| Formula | Space group | Method | Energy of mixing from Cu2CdGeTe4 and Ag2CdGeTe4 in the I-42m structure [meV/atom] |
|---|---|---|---|
| monoclinic CuAgCdGeTe$_{4}$ | C2, No. 5 | DFT (PBEsol) | -1.396 |